DFT results

## YFeRu (Imma)
r2SCAN + spin-orbit coupling results
orbital moments (spins along a, Fe): 0.059 μB
orbital moments (spins along a, Ru): 0.019 μB
orbital moments (spins along c, Fe): 0.057 μB
orbital moments (spins along c, Ru): 0.030 μB

## IrFe3Nb2 (P63/mmc)
r2SCAN + spin-orbit coupling results
orbital moments (spins along c, Nb): 0.019 μB
orbital moments (spins along a, Nb): 0.009 μB

## spinel Sc2MnS4
r2SCAN + spin-orbit coupling results
orbital moments (spins along [011], Mn): 0.004 μB
orbital moments (spins along a, Mn): 0.004 μB

## Co6Fe5Mn (Immm)
r2SCAN + spin-orbit coupling results
orbital moments (spins along c, Mn): 0.014 μB
orbital moments (spins along b, Mn): 0.014 μB

## MnPd4Zn (C2/m)
r2SCAN + spin-orbit coupling results
orbital moments (spins along [−0.09 −0.19 1], Mn): 0.017 μB
orbital moments (spins along [1 0.12 0.77], Mn): 0.014 μB

## AlMnLaGe2 (I-4m2)
r2SCAN + spin-orbit coupling results
orbital moments (spins along c, Mn): 0.021 μB
orbital moments (spins along c, Ge): 0.002 μB
orbital moments (spins along a, Mn): 0.021 μB
orbital moments (spins along a, Ge): 0.001 μB

## Mn6FeIr (P4/mmm)
r2SCAN + spin-orbit coupling results
orbital moments (spins along [110], Fe): 0.038 μB
orbital moments (spins along [110], Ir): 0.023 μB
orbital moments (spins along [1 −1 0], Fe): 0.050 μB
orbital moments (spins along [1 −1 0], Ir): 0.028 μB

## Fe3TiHf2 (P4/mmm)
r2SCAN + spin-orbit coupling results
orbital moments (spins along c, Hf): -0.010 μB
orbital moments (spins along a, Hf): -0.010 μB
orbital moments (spins along a, Ti): -0.017 μB

## Al2Fe2YB (P4/mmm)
r2SCAN + spin-orbit coupling results
orbital moments (spins along c, Fe): 0.035 μB

## CoFe14Si (Cmmm)
r2SCAN + spin-orbit coupling results
orbital moments (spins along c, Si): -0.002 μB
orbital moments (spins along a, Si): -0.002 μB

## FeZr6Si2 (P-62m)
r2SCAN + spin-orbit coupling results
orbital moments (spins along c, Fe): 0.044 μB

## Ruddlesden-Popper Sr3Fe2O6 (I4/mmm)
r2SCAN + spin-orbit coupling results
orbital moments (spins along c, Fe): 0.017 μB
orbital moments (spins along [1 −1 0], Fe): 0.018 μB

## Al4Ru3Fe (I4/mmm)
r2SCAN + spin-orbit coupling results
orbital moments (spins along [0 0.13 1], Fe): 0.028 μB
orbital moments (spins along a, Fe): 0.071 μB

## Mn4MoZr (F-43m)
r2SCAN + spin-orbit coupling results
orbital moments (spins along b, Mn): 0.008 μB
orbital moments (spins along c, Mn): 0.004 μB

## CaMnIrSi2 (I-4m2)
r2SCAN + spin-orbit coupling results
orbital moments (spins along c, Ir): 0.050 μB
orbital moments (spins along a, Ir): 0.005 μB

## Mn2HfSi2 (I4/mmm)
r2SCAN + spin-orbit coupling results
orbital moments (spins along c, Hf): 0.000 μB
orbital moments (spins along c, Mn): 0.027 μB
orbital moments (spins along c, Si): 0.001 μB
orbital moments (spins along a, Hf): -0.019 μB
orbital moments (spins along a, Mn): 0.042 μB
orbital moments (spins along a, Si): -0.002 μB

## Ni6FeMo2 (C2/m)
r2SCAN + spin-orbit coupling results
orbital moments (spins along b, Mo): 0.006 μB
orbital moments (spins along b, Fe): 0.046 μB
orbital moments (spins along [−0.11 0 1], Mo): 0.003 μB
orbital moments (spins along [−0.11 0 1], Fe): 0.045 μB

## TiVIr2 (Amm2)
r2SCAN + spin-orbit coupling results
orbital moments (spins along c, Ir): 0.009 μB

## AuPd6Ni2 (C2/m)
r2SCAN + spin-orbit coupling results
orbital moments (spins along b, Ni): 0.072 μB
orbital moments (spins along [0.01 0 1], Ni): 0.071 μB
orbital moments (spins along [0.01 0 1], Au): 0.017 μB

## HfMnB4 (P6/mmm)
r2SCAN + spin-orbit coupling results
orbital moments (spins along c, Mn): 0.038 μB
orbital moments (spins along a, Mn): 0.018 μB

## PtFe2 (Immm)
r2SCAN + spin-orbit coupling results
orbital moments (spins along a, Fe): 0.057 μB
orbital moments (spins along c, Fe): 0.054 μB
orbital moments (spins along c, Pt): 0.090 μB

## Fe2Ni3Rh3 (Pmmm)
r2SCAN + spin-orbit coupling results
orbital moments (spins along c, Fe): 0.054 μB
orbital moments (spins along a, Fe): 0.056 μB

## SnMnCu2Se3S (Cm)
r2SCAN + spin-orbit coupling results
orbital moments (spins along [0.66 0.03 1], Mn): 0.011 μB
orbital moments (spins along [0.19 1 −0.16], Mn): 0.009 μB

## ZnCoMg2 (Imm2)
r2SCAN + spin-orbit coupling results
orbital moments (spins along [−0.48 1 0], Co): 0.074 μB